We ran DD-RSH-CAM on Ce on Zr's site in HfZrO4 in P-1 (an ordered alloy) (remark: not checked against measurements) and found that its FWHM at room temperature of the luminescence from hole capture by a centre of charge -1 is 0.75 eV. We ran DD-RSH-CAM on P on the Zn site in MgZn7Se8 in F-43m (ordered alloy, 24g, Se×4 at 2.46 Å on average) and found that its FWHM at room temperature of the luminescence from hole capture by a centre of charge 0 is 0.54 eV. When N on the S site in cubic ZnS is calculated with DD-RSH-CAM (remark: not converged with the cell's size; a lower state may be missing; this method missed its lab check on levels), the PL FWHM (300 K, electron capture, initial charge 0) is 0.51 eV. We ran DD-RSH-CAM on Ce on Al's site in rhombohedral LaAlO3 in R-3c (remark: not checked against measurements) and found that its FWHM at room temperature of the luminescence from hole capture by a centre of charge 0 is 0.77 eV. When Si on the N site in Al7BN8 in Cm (ordered alloy, 2a site coordinated by 1 B and 3 Al at an average distance of 1.83 Å) is calculated with HSE06 (remark: not checked against measurements), the FWHM at room temperature of the luminescence from hole capture by a centre of charge -1 is 0.59 eV. We ran DD-RSH-CAM on Au on the Ta site in ferroelectric LiTaO3 (remark: a charge may not be stable) and found that its PL FWHM (300 K, electron capture, initial charge -1) is 0.81 eV. We ran HSE06 on Rh on Cd's site in zinc-blende CdS in F-43m and found that its PL FWHM (300 K, electron capture, initial charge +1) is 0.39 eV. We ran DD-RSH-CAM on Ir on the In site in InAl3As4 in P-43m (alloy with an ordered atomic arrangement) and found that its PL FWHM (300 K, electron capture, initial charge 0) is 0.28 eV. We ran DD-RSH-CAM on C on the Al site in GaAl3P4 in P-43m (alloy with an ordered atomic arrangement) (remark: a charge may not be stable; this method missed its lab check on levels) and found that its FWHM at room temperature of the luminescence from hole capture by a centre of charge 0 is 0.54 eV. When Co on the Si site in Si2CN4 in Aea2 is calculated with DD-RSH-CAM (remark: this method missed its lab check on levels), the PL FWHM (300 K, electron capture, initial charge -1) is 0.77 eV. When Ca on Al's site in luzonite Ga3AlAs4 in P-43m (an ordered alloy) is calculated with HSE06 (remark: not converged with the cell's size; not checked against measurements), the PL FWHM (300 K, electron capture, initial charge 0) is 0.26 eV. We ran HSE06 on Bi on P's site in InAlP2 in P-4m2 (remark: not converged with the cell's size) and found that its PL FWHM (300 K, electron capture, initial charge +1) is 0.28 eV.